DFT results

According to r2SCAN+rVV10 with HSE06 band edges, the ZrSeS/MoTeSe vdW heterojunction has an electron barrier from the lower sheet into the upper of -0.657 eV.